Simulation summary

* bismuth tantalum telluride (Bi2Ta3Te5) (#217): r2SCAN+rVV10 (remark: the crystal is unstable) energy to give off solid Te -1.04 eV per Te atom
* defect chalcopyrite CdIn2Te4, species: Te: r2SCAN+rVV10 energy to give off solid Te 0.53 eV per Te atom, mass that the first step gives off as Te 15.0 %
* tetragonal TlInTe2: r2SCAN+rVV10 energy to give off solid Te 0.93 eV per Te atom, mass that the first step gives off as Te 33.0 %
* ZnGaSbTe (#160): r2SCAN+rVV10 (remark: the crystal is unstable) energy to give off solid Te 0.99 eV per Te atom
* ordered TlIn0.5Al0.5Te2 (#121): r2SCAN+rVV10 energy to give off solid Te 0.92 eV per Te atom, mass that the first step gives off as Te 17.9 %
* MgGaSbTe (#156): r2SCAN+rVV10 (remark: the crystal is unstable) energy to give off solid Te 1.33 eV per Te atom